DFT (PBEsol) gives InAlAsSb (space group P3m1) (+1.5% (10-10) biaxial strain, out-of-plane dimension fixed) a strain energy of 4.933 meV atom⁻¹ and an average in-plane stress (tensile positive) of 1.806 GPa.
r2SCAN+D3(BJ) gives HfPtSe4 (space group P2/m) ((100) plane strained biaxially by +1%) a volume of 23.7 Å³/atom.
DFT-LDA predicts that CdInS2Cl (space group P2/m) has a volume of 22.6 Å³/atom.
SevenNet-0 (machine-learned potential) gives Pb3Cd3STe5 (space group Pmmm) a volume of 30.8 Å³/atom.
PW91 gives Li3LaPSb (space group P3m1) (remark: doubtful: it includes the strain energy of another functional's geometry) a formation energy of -0.95 eV/atom.
PBE0 gives ScInBN3 (space group P3m1) a calculated minimum direct band gap of 3.313 eV.
PET-OMAD-S (machine-learned potential) predicts that IrPt4Al7 (space group P2/m) (under 8 GPa pressure) has a volume of 16.1 Å³/atom.
DFT (PBE) predicts that GaVC2 (space group P3m1) (+2% biaxial strain in the (0001) plane, other dimensions held) has a strain energy of 9.316 meV atom⁻¹ and an average in-plane stress (tensile positive) of 6.625 GPa.
DFT (PBEsol) gives In2GeSiO7 (space group Cm) (+1% uniaxial deformation along [010]) a maximum first-shell bond length around silicon of 1.658 angstrom and an average transverse strain of -0.345 %.
GW (G₀W₀@PBE) gives Ge5Si (space group P3m1) (remark: doubtful: the step to a band edge, which was taken from another method's bands, may not hold here) a calculated band gap of 0.63 eV.
r2SCAN meta-GGA gives Ni4GeSi3 (space group R3) ((0001) plane strained biaxially by -1.2%) a strain perpendicular to the (0001) plane of 1.287 %.
Stillinger-Weber (force field) gives CdHgSSe (space group R3m) (uniaxial [0001] strain of -1.5%, laterally clamped) (remark: without LO-TO splitting) a highest Γ-point phonon frequency of 349 cm^-1.